At the PBEsol+D3(BJ) level, Mg2C (space group Fm-3m) (-2.25% biaxial strain in the (001) plane) shows a cell volume per atom of 12.3 Å3/atom.

At the DFT-PBEsol level, Cu2PbSnSeTe3 (space group Ama2) shows a cell volume per atom of 29.9 Å3/atom.

According to MACE-MPA-0 (machine-learned potential), Ta4VCo5 (space group P4/mmm) has a cell volume per atom of 13.7 Å3/atom.

According to DFT-PBEsol, Hf4N3 (space group C2/m) (-2% biaxial strain in the (001) plane) has a cell volume per atom of 12.7 Å3/atom.